HISS gives the (010) RuIrCo$_3$ surface (Imm2) (7.1 Å thin film) a calculated electronic band gap of 0.00 eV.